Within r2SCAN ΔSCF on r2SCAN+rVV10 geometries, a C atom (bonded to O and Ru, and to 3 Mo of the surface; one of 3 alike) of intact adsorbed tricarbonyl(1,3-cyclohexadiene)ruthenium on adsorbate-free Mo (110) facet (coverage 0.89 per nm²) (remark: not checked against measurements) is found to have a core-level C 1s binding-energy shift (relative to C bonded to O and Ru in gaseous Ru(chd)(CO)3, after adding the adsorbate-free surface's work function) of -3.67 eV, an initial-state part of the C 1s shift (relative to C bonded to O and Ru in gaseous Ru(chd)(CO)3, after adding the adsorbate-free surface's work function) of -0.19 eV and a final-state (screening) part of the C 1s shift (relative to C bonded to O and Ru in gaseous Ru(chd)(CO)3, after adding the adsorbate-free surface's work function) of -3.48 eV.

the gas-phase dissociative electron attachment e⁻ + BiI3 → BiI2⁻ + I was studied in ωB97M-V//ωB97X-D3(BJ) (remark: not checked against measurements), where its thermochemical reaction threshold ΔE(0 K) equals -0.80 eV.